Computed values

CH3CH(CH3)NC(CH2)NC(CH3)CH3 adsorbed on Al/Cu-terminated η2-CuAl(001) (axes b < c < a) by RPBE//rev-vdW-DF2 (remark: the same calculation in rev-vdW-DF2 missed its lab check) -> formation energy (gas-phase references: CH4, NH3, H2) 9.20 eV
alpha-quartz SiO2 (P3_221), H–vacancy complex (H_i–V_O), net spin 1 μB at charge 0 and 0 μB at charge -1, in a metastable form at charge 0 by DD-r2SCAN (remark: one charge is never the lowest (negative U); such values missed their lab check) -> reorganisation energy λ for q = 0, starting at the q = -1 equilibrium geometry 2.46 eV, reorganisation energy λ for q = -1, starting at the q = 0 equilibrium geometry 2.79 eV
product complex of the gas-phase protolysis Sc(Me-amd)Cp2 + HCOOH → Sc(HCOO)Cp2 + HMe-amd, singlet; HMe-amd: N,N'-dimethylacetamidine, Me-amd: N,N'-dimethylacetamidinate by ωB97X-D3(BJ) -> S − S(separated reactants) at 298 K and 1 bar -187.3 J/(mol K), sum of Hirshfeld atomic charges Σq over the fragment from reactant 1 0.26 e
hexagonal Ti3SiC2 (P6_3/mmc), Sc replacing Si (ScSi) by optB86b-vdW on r2SCAN geometries (remark: not checked against measurements) -> defect formation energy of dissolved Sc, chemical potentials fixed by bulk Sc and bulk Si 1.47 eV
fluorine interstitial (F_i) in amorphous In-Ga oxide with In:Ga = 1:5, mean over 7 sites with 1 In + 1 Ga around the defect's anion by hybrid DFT (HSE06) (remark: a learned potential made the glass; not checked against measurements; a lower hop is often missed; one hop doesn't show how mobile it is) -> lowest single-jump migration energy of F (charge -1) 0.83 eV
amorphous Na2Si2O5 network, one H2 molecule by r2SCAN on r2SCAN+rVV10 geometries (remark: not checked against measurements; a learned potential made the glass; in some cells the top is approximate, as no saddle converged, or one of the path's saddles is unconfirmed, so the barrier may be too low, or a lower path may be missing) -> median activation energy of permeability for 5 model cells (peak of the lowest-barrier path across the glass, gas-phase reference) 0.70 eV, energy barrier for diffusion along the easiest path through the glass (highest point minus lowest-energy site, median of 5 supercells) 0.75 eV
4H-SiC (P6_3mc), N interstitial defect (N_i), 4H polytype, charge -1 by DFT (r2SCAN) -> nearest-neighbor N–C distance 1.45 Å, radial force constant of the shortest N–C pair 25.2 eV/Å², nearest-neighbor N–Si distance 1.64 Å, radial force constant of the shortest N–Si pair 29.4 eV/Å², 2nd shortest N-Si interatomic distance around N 1.93 Å, radial N–Si force constant kr (2nd closest neighbouring Si atom) 1.2 eV/Å²
hexagonal Os (P6_3/mmc), Ca diffusion via vacancies, on Os's site, paired with a vacancy of Os by optB86b-vdW on r2SCAN geometries (remark: the same calculation in r2SCAN missed its lab check on differences between solutes) -> activation energy of diffusion with equilibrium vacancies 5.45 eV, Q at fixed vacancy concentration 2.15 eV
cubic Nb (Im-3m), in tension along [111], other stresses relaxed by DFT (r2SCAN) -> elastic strain energy per atom under a tensile strain of 10% 24.3 meV atom⁻¹, elastic strain energy per atom under a tensile strain of 12.5% 44.4 meV atom⁻¹, elastic strain energy per atom under a tensile strain of 15% 72.2 meV atom⁻¹, elastic strain energy per atom under a tensile strain of 17.5% 107.7 meV atom⁻¹, elastic strain energy per atom under a tensile strain of 20% 149.9 meV atom⁻¹, elastic strain energy per atom under a tensile strain of 22.5% 198.4 meV atom⁻¹
thermal ALD of Ru on Ru(10-15) from Ru(chd)(CO)3, then NH3, doses: 10 Pa for 2 s then 100 Pa for 10 s, with 5 s purges, chd: 1,3-cyclohexadiene by a mean-field microkinetic model on RPBE//rev-vdW-DF2 (worse than guessing on published processes) (remark: this model missed its lab check; every site acts as a step edge in the model; the precursor already loosens a ligand as it lands; the model has no sink for the precursor's carbon, so any that stays limits growth; no sign that the precursor is stable) -> upper edge of the ALD window within the scanned range of 50 to 400 °C 175 °C
Ti–N bond cleavage in TiF3-NHTi(OH)3 (a cluster model of the oxidized titanium nitride surface) by F⁻ in aqueous solution, 3 further explicit waters, etchant at 1 mol/L, a path on which the metal first binds the new group by ωB97M-V/SMD//B3LYP-D4 (remark: this method missed its lab check; the metal has fewer neighbors than in many solids, so may react far more easily than its film; the metal may hold too few waters; ωB97M-V's barriers on metals are below measured ones; forms with a further bridge, which can be much lower, were left out) -> gas-phase electronic contribution to ΔG‡ at 25 °C -10.9 kJ mol⁻¹, continuum solvation contribution to ΔG‡ at 25 °C 45.9 kJ mol⁻¹, ΔZPVE term in ΔG‡ (25 °C) -3.4 kJ mol⁻¹, finite-temperature enthalpy correction to the Gibbs free energy barrier (without ZPVE) at 25 °C -2.5 kJ mol⁻¹, entropic contribution (−TΔS‡) to the Gibbs free energy of activation at 25 °C 5.3 kJ mol⁻¹
rutile (TiO2), Hg replacing Ti (HgTi), net spin 0 μB at charge 0 and 1 μB at charge -1, in a metastable form at charge 0 by HISS (remark: one charge is never the lowest (negative U); depends on the cell's size; such values missed their lab check) -> photoluminescence linewidth at 0 K for recombination of a conduction-band electron with the defect in charge state 0 0.68 eV
oxygen-deficient In-doped rutile TiO2 (2 Ti-site In and 1 O vacancy in 24 f.u.), lowest arrangement found, stress-free, space group P1 by r2SCAN+rVV10 (remark: not checked against measurements; the rutile cell can't hold a distortion that may lower it) -> computed energy gap 2.45 eV
ScAl (Pm-3m), Co migration by the vacancy mechanism, on Sc's site, paired with a vacancy of Sc by optB86b-vdW on r2SCAN geometries (remark: the same calculation in r2SCAN missed its lab check; the whole cell distorts, so it may depend on the cell's size; may not be converged with the cell's size) -> Q at fixed vacancy concentration 1.25 eV
gas-phase dissociation Ru(NMe2)⁺ → Ru + NMe2⁺ (rearranged) by ωB97M-V//ωB97X-D3(BJ) (remark: not checked against measurements; a ground state's spin is unsure; an atom's spin-orbit lowering may be too small) -> dissociation energy at 0 K 1.34 eV
wurtzite-type Al0.86B0.14N(0001) capacitor with N-terminated TaN(111) electrodes at zero bias, 8 cation planes thick, ordered alloy with zigzag chains of the rarer cation, rock-salt TaN strained to fit the film, single domain by TASK on r2SCAN+rVV10 geometries (remark: not checked against measurements; an electrode reconstructed; an interface reacted) -> out-of-plane electric field in the film (negative when opposite to the polarization) 5.3 MV/cm
vapor-phase SiF2 insertion into a bond of InF3 producing In(SiF3)F2 by PBE0-D3(BJ)//ωB97X-D3(BJ) -> ΔH_rxn at 298 K -289.5 kJ mol⁻¹
aqueous [La(C2H5O7P2)(H2O)5] complex, distorted dodecahedral, singlet, ligand bound by 3 phosphoryl O, protonated at alcohol O and phosphoryl O; ligand, in any protonation state: 1-hydroxyethane-1,1-diphosphonate by B3LYP-D4/C-PCM with no outer waters -> internuclear distance between the most positively charged H and the O bonded to it 0.971 Å, E_ZPE 561.3 kJ mol⁻¹, number of atoms coordinated to La 8
TaN (P-6m2), interstitial P, most stable site, P takes a site of N and pushes that atom out, P next to 1 N and 6 Ta, host N displaced off the lattice sites, P taken from PH3 with release of H2 by RPBE on rescaled r2SCAN geometries (remark: not checked against measurements; the small cell strains the interstitial, raising its energy) -> solution energy without ZPE correction 6.83 eV, solution energy including r2SCAN zero-point energy 6.70 eV
vapor-phase conversion of Ta(CH3)3Cl2 and NH2 into Ta(CH2)(CH3)2Cl2 and NH3 by an abstraction mechanism by ωB97X-D3(BJ) -> r(C–H) of the reacting bond in the first reactant 1.10 Å, Mayer bond order of the reacting C-H bond in the first reactant 0.93, q(Ta) (Hirshfeld, reactant 1) 0.68 e, Hirshfeld charge of the reaction-site C atom in the first reactant -0.27 e
IrO2 (P42/mnm), interstitial Na by DFT (r2SCAN) -> q_Bader(Na) 0.83 e, magnetic moment on the Na atom 0 Bohr magnetons, relaxation volume 7.8 Å3, d_min(Na-O) 1.99 Å, d_min(Na-Ir) 2.40 Å
trigonal Ni2Al3 (P-3m1), K replacing Al (KAl), the lowest of the inequivalent sites by DFT (r2SCAN) -> q_Bader(K) 0.53 e, magnetic moment on the K atom 0 Bohr magnetons, relaxation volume 16.1 Å3, d_min(K-Ni) 2.39 Å, d_min(K-Al) 2.89 Å
elementary step SiH2Cl2* → SiH2Cl* + Cl* on NiSi2(111) (Si termination) with CO pre-adsorbed at 7.8 per nm², 1.15 nm² cell by r2SCAN+rVV10//rev-vdW-DF2 (remark: the same calculation in rev-vdW-DF2 missed its lab check on clean surfaces' barriers; the surface itself rearranges; the layer rearranges into a lower form than its reference; an adsorbed state may be short-lived; the layer has a lower arrangement that the search missed; counts from the reactant's rearranged layer; the top may be too high, as its layer is in a higher form than the reactant's; the layer is metastable) -> energy barrier for the surface reaction from the adsorbed initial state 0.59 eV
alpha-Al2O3, S replacing O (SO), charge +1, spin 1/2, about C2 symmetry, nucleus: O with 4 Al at 1.87 to 2.00 Å, 2.67 Å from the atom with the most spin, mean of 2 alike by PBEsol on HSE06 geometries (remark: this charge is never the stable one) -> isotropic ¹⁷O hyperfine constant A_iso -5.30 MHz, anisotropic ¹⁷O hyperfine coupling constant b (A∥ = a + 2b) -8.30 MHz, ¹⁷O quadrupolar coupling constant CQ 2.21 MHz, net unpaired spin inside the atomic Voronoi polyhedron 0.051 electrons